SnCSi6 (Pm) / PW91 (remark: doubtful: it includes the strain energy of another functional's geometry) / excess enthalpy over a mechanical mixture of P3m1 SnSi3 and P3m1 CSi3: 22.95 meV/atom